Task: estimate the r2SCAN+rVV10 result for a-(SiO<sub>2</sub>)<sub>0.817</sub>(La<sub>2</sub>O<sub>3</sub>)<sub>0.124</sub>(Al<sub>2</sub>O<sub>3</sub>)<sub>0.059</sub> (remark: a learned potential made the glass; this method failed its lab check; its conductivities tend to be low).
Answer: Allen–Feldman κ at 100 K 0.379 W/(m K), Allen–Feldman κ at 150 K 0.513 W/(m K), Allen–Feldman κ at 200 K 0.609 W/(m K), Allen–Feldman κ at 250 K 0.678 W/(m K), Allen–Feldman κ at 400 K 0.804 W/(m K) and Allen–Feldman κ at 500 K 0.851 W/(m K)